formula, symmetry, case, method, remark, result
MgO, -, "N_O center, charge +4, Cs symmetry, local vibrational mode: the 2nd highest of 4, an asymmetric O-N-O stretch", r²SCAN, "its lab check passed, but had no case like this", harmonic ¹⁴N → ¹⁵N isotope shift for the defect N atom -14.3 cm-1
ZrHfO4, Pc, "S_O center, on the O site with 2 Hf + 1 Zr neighbours at a mean 2.11 Å, net spin 0 μB at charge +2 and 1 μB at charge +1, in a metastable form at charge +1", HISS, one charge is never the lowest (negative U), ΔQ in the one-dimensional configuration coordinate diagram (+2/+1) 6.05 amu^½ Å; largest single-atom relaxation between charge states +2 and +1 0.74 Å
water-induced In–As bond scission in aqueous In(OH)2(H2O)-AsH2 (a molecular model of InAs), -, "1 further explicit water, in pure water, hydrolysis", r2SCAN-D4/SMD//B3LYP-D4, this method missed its lab check; a structure keeps a stray imaginary mode; includes the metal's uptake of water; the metal may hold too few waters, "relative free energy of the product complex (PC) at 25 °C, with the sum of the isolated reactants set to zero 51.5 kJ mol⁻¹"
fluorinated (-111) face of monoclinic-phase HfO2 carrying 18.3 fluorine atoms per square nanometer, -, "surface Hf atom (bonded to 4 F and O, and to 2 N of the adsorbate; 0.3 Å above the adsorbate-free surface's top heavy atom) beside intact adsorbed Sn(NMe2)4, coverage 0.76 per nm²", PBEsol ΔSCF on r2SCAN+rVV10 geometries, "its lab check passed, but had no case like this; the surface is metastable, as it has a lower form; its calibration, in a metal, may not carry over; a bond of the surface opens; less sure, as electrons probably drifted into a level that the hole pulls down; less sure for a transition metal in a compound", "Hf 4f7/2 core ionization energy (relative to the vacuum level of the surface with no adsorbate, calibrated using one experimental peak) 24.10 eV"
gas-phase protonolysis TS for SiH2I2 + HBr → SiH2BrI + HI, -, singlet path, ωB97X-D3(BJ), -, breaking Si–I bond length 2.71 Å; Mayer bond order of the scissile silicon–iodine bond 0.75; breaking H–Br bond length 1.49 Å; Mayer bond order of the scissile hydrogen–bromine bond 0.78; d(Si–Br) of the forming bond 2.47 Å; Mayer bond order of the incipient Si···Br bond 0.66
ZrAl3, I4/mmm, "unsupported Ø 0.96 nm nanowire with [110] axial orientation, made, D023 structure, 24 atoms per repeat, as Al18Zr6", PBEsol on rescaled r2SCAN geometries, not checked against measurements, energy ΔE above the bulk crystalline phase (T = 0 K) 0.808 eV/atom; surface excess energy based on nominal area at 0 K 1.82 J/m²
zinc-blende SiGe, F-43m, "Co on Si's site, an ordered alloy, charge 0, spin 1/2, about C3v symmetry, nucleus: Si with 4 Ge at 2.40 to 2.41 Å, 3.89 Å from the atom with the most spin, mean of 6 alike", PBEsol on HSE06 geometries, another electronic state than HSE06's; may be spin-contaminated; the isotropic part lacks core polarization, Fermi-contact hyperfine coupling a for silicon-29 2.12 MHz; ²⁹Si anisotropic HFCC A_aniso (A∥ = A_iso + 2A_aniso) 0.53 MHz
vapor-phase exchange reaction of WBr5 with SiH3N(CH3)2 yielding W(N(CH3)2)Br4 and SiH3Br, -, -, PBE0-D3(BJ)//ωB97X-D3(BJ), not checked against measurements; strong spin-orbit coupling is left out, enthalpy of reaction at 298 K -69.3 kJ mol⁻¹